## amorphous SiO2 surface bearing 4.1 OH groups per nm², reaction O-H* + Mo(PhEt)2 → O-Mo(PhEt)(PhEt·H)* (Mo(PhEt)2 = bis(ethylbenzene)molybdenum) at a full inhibitor layer of bis(dimethylamino)dimethylsilane (bound by SiMe2(NMe2)2 + H* → SiC4H12N* + C2H7N; 2.1 per nm²), 1.45 nm² cell, gas at 10 Pa
transition-state theory on ωB97M-V//r2SCAN+rVV10 results
remark: not checked against measurements; one patch of a glass that a learned potential made; the slab has a lower form; with estimated vibrations
lg(k/s⁻¹) for the reaction starting from the adsorbed state, 250 °C: -12.3